DFT results

## monoclinic HfO2, complex formed by Y on the Hf site and the Li interstitial, charge -1, spin 1/2, about C1 symmetry, nucleus: Hf with 7 O at 2.04 to 2.26 Å, 3.64 Å from the atom with the most spin
HSE results
remark: hardly checked against measurements for such a metal; this charge is never the stable one; the orbital term is left out, and may be large; the isotropic part lacks core polarization
hafnium-177 hyperfine interaction tensor eigenvalue closest to zero: 12.0 MHz
¹⁷⁷Hf HFC principal value A_ii (second largest in magnitude): 12.8 MHz
¹⁷⁷Hf HFC principal value A_ii (greatest in magnitude): 13.5 MHz

## HfZrO4 in Pc, #7, complex formed by Sr on the Hf site and an O-site vacancy, polar orthorhombic phase, Hf and Zr in alternate (001) planes, charge +1, spin 1/2, on the O site with 2 Hf and 1 Zr at a mean 2.11 Å, about C1 symmetry, nucleus: Hf with 8 O at 2.05 to 2.83 Å, 2.83 Å from the atom with the most spin
HSE results
remark: this charge is never the stable one; the isotropic part lacks core polarization
hafnium-177 hyperfine interaction tensor eigenvalue closest to zero: -8.40 MHz
¹⁷⁷Hf HFC principal value A_ii (second largest in magnitude): -8.95 MHz
¹⁷⁷Hf HFC principal value A_ii (greatest in magnitude): -9.92 MHz